Calculated properties

Calculations on WTi2Ta3N6 [P3, #143] (+1.2% biaxial strain parallel to (0001)) with PBE yield a strain perpendicular to the (0001) plane of -0.483 %.
With PBE, we obtain for Ti4WC5 [R-3m] (-0.8% biaxial strain in the (0001) plane) a strain perpendicular to the (0001) plane of 0.474 %.
Calculations on In5AlN6 [R3] (-1.2% biaxial strain in the (0001) plane) with PBE yield a strain perpendicular to the (0001) plane of 0.827 %.
Calculations on PbSi4C5 [R3m] (+1.2% biaxial strain in the (0001) plane) with PBE yield a strain perpendicular to the (0001) plane of -0.270 %.